Computed values

When neutral nitrogen at an interstitial site (Nᵢ) in YSc₅S₆ (C2/m) (36-atom cell) is calculated with r2SCAN, the N(E) within ~0.4 eV of E_F is 0.467 states/eV per atom.

When a neutral sulfur vacancy defect (VS) in a sheet of Nb₂CSSe (35-atom cell, from the pure elements) is calculated with PBEsol, the defect formation energy is 2.24 eV.

When La3AuGa2 (P4/mmm) is calculated with PBEsol, the min. optical phonon freq. at Γ (imag. as negative) is 52.18 cm^-1.

When Sn substituting for Al (next to 6 Al, 3 Mo and 3 Nb) in NbMo3Al2C2 (P3m1) (1 in 8) is calculated with r2SCAN, the substitution energy E_sub is 0.94 eV.